Calculated properties

When TiPtAg (P2/m) is calculated with DFT (PBEsol) (remark: doubtful: the cell and its end members may not have kept one structure), the energy relative to the composition-weighted average of Pt2Ag and Ti2Ag in their Cmmm forms is -375.0 meV atom⁻¹.